First-principles data

DFT-HSE06 predicts that the P_{C}–Mg_{Si} pair in 4H-SiC (4H polytype, charge +1, spin 1, on the quasi-cubic site of C and the quasi-cubic site of Si, about Cs symmetry, nucleus: Si with 4 C at 1.85 to 1.88 Å, 1.85 Å from the atom with the most spin, mean of 2 alike, the lower in isotropic coupling's size of 2 such) (remark: the isotropic part lacks core polarization) has a smallest-magnitude principal value of the ²⁹Si hyperfine tensor of 14.4 MHz, a ²⁹Si principal hyperfine coupling constant (intermediate in magnitude) of 14.7 MHz and a silicon-29 hyperfine interaction along the principal axis of strongest coupling of 15.0 MHz.